Simulation summary

- SnMgGe2N4 (Cm): vdW-DF electron band mass 0.59 m₀